Computed values

According to HSE, W2TiMoTe8 [Pmm2, No. 25] (remark: doubtful: it includes the strain energy of another functional's geometry) has a formation energy of -0.29 eV atom⁻¹.
At the WC level, Y3PdCd2 [P4/mmm, No. 123] (remark: doubtful: it includes the strain energy of another functional's geometry) shows a formation energy of -0.54 eV atom⁻¹.
According to rVV10, C8O4Se2 [Pnnm] has a formation energy of -0.10 eV atom⁻¹.
According to rVV10, PSnF7 [P-1, No. 2] has a formation energy of -2.56 eV atom⁻¹.
At the GGA-PBEsol level, Sr2Ti2As2OF2 [I4/mmm] shows a formation energy of -2.44 eV atom⁻¹.
According to AM05, CrPt4RhP [P4/mmm, No. 123] (remark: doubtful: it includes the strain energy of another functional's geometry) has a formation energy of -0.31 eV atom⁻¹.
At the AM05 level, BaMoSe3 [Pm-3m] shows a formation energy of -0.84 eV atom⁻¹.
According to GGA-PBEsol, ZrTaCr2C4 [R-3m, No. 166] has a formation energy of -0.27 eV atom⁻¹.
At the vdW-DF level, MgSnSeTe [P63mc, No. 186] (remark: doubtful: it includes the strain energy of another functional's geometry) shows a formation energy of -0.71 eV atom⁻¹.
At the rev-vdW-DF2 level, LiNiI4 [P2/m, No. 10] shows a formation energy of -0.74 eV atom⁻¹.
At the r²SCAN+rVV10 level, AuInSnTe4 [I-4] (remark: doubtful: it includes the strain energy of another functional's geometry) shows a formation energy of -0.23 eV atom⁻¹.
At the RPA@r²SCAN level, NaCa2GaO4 [I-42m, No. 121] (remark: doubtful: it includes the strain energy of another functional's geometry) shows a formation energy of -2.56 eV atom⁻¹.
According to HSE, BaHfSe3 [I4/mcm, No. 140] (remark: doubtful: it includes the strain energy of another functional's geometry) has a formation energy of -1.83 eV atom⁻¹.
According to PET-OMat-S (machine-learned potential), FeCo2Rh [I-4m2, No. 119] has a formation energy of 0.03 eV atom⁻¹.
According to LAK, BaAl2NbO6 [I-42m] (remark: doubtful: it includes the strain energy of another functional's geometry) has a formation energy of -2.81 eV atom⁻¹.
At the rVV10 level, C14H14Br2N2OZn [P-1, No. 2] shows a formation energy of -0.25 eV atom⁻¹.
At the RPA@PBEsol level, TiGa3 [Pm-3m, No. 221] (remark: doubtful: it includes the strain energy of another functional's geometry) shows a formation energy of -0.32 eV atom⁻¹.
At the r²SCAN level, MgCdZn2O4 [I-4m2, No. 119] shows a formation energy of -1.77 eV atom⁻¹.
According to GGA-PBEsol, InAl5AsSb5 [P3m1] has a formation energy of -0.14 eV atom⁻¹.
According to DFT-LDA, VAg2 [Immm, No. 71] (remark: not the ground state; doubtful: it includes the strain energy of another functional's geometry) has a formation energy of 0.38 eV atom⁻¹.
According to r²SCAN, TiRuNi3Si3 [Amm2, No. 38] has a formation energy of -0.50 eV atom⁻¹.
At the GGA-PBEsol level, SrIn2S4 [I422, No. 97] shows a formation energy of -1.02 eV atom⁻¹.
At the SevenNet-l3i5 (machine-learned potential) level, Sn5STe4 [R3m, No. 160] shows a formation energy of -0.31 eV atom⁻¹.
According to HSE, Nb4InGaC2 [P-6m2, No. 187] (remark: doubtful: it includes the strain energy of another functional's geometry) has a formation energy of -0.64 eV atom⁻¹.
At the r²SCAN level, Au4Ga3Bi3 [P3m1, No. 156] shows a formation energy of -0.07 eV atom⁻¹.
According to r²SCAN, Nb2Ni7 [C2/m] has a formation energy of -0.25 eV atom⁻¹.
At the DFT-LDA level, Bi3TeS2 [P-3m1, No. 164] (remark: doubtful: it includes the strain energy of another functional's geometry) shows a formation energy of -0.36 eV atom⁻¹.
At the rMS-RPBEl level, Hg5SnSe4Te2 [Pmm2, No. 25] (remark: doubtful: it includes the strain energy of another functional's geometry) shows a formation energy of 0.09 eV atom⁻¹.
According to BLYP, HgAl4As4Se [R3m, No. 160] (remark: doubtful: it includes the strain energy of another functional's geometry) has a formation energy of -0.68 eV atom⁻¹.
According to PET-OMat-S (machine-learned potential), Y2Cu2S [P-6m2] has a formation energy of -0.87 eV atom⁻¹.
At the MS-B86bl level, HfPtIn5 [P4/mmm, No. 123] shows a formation energy of -0.23 eV atom⁻¹.
According to r²SCAN, LiCa5Zn5Sn [Imm2] has a formation energy of -0.28 eV atom⁻¹.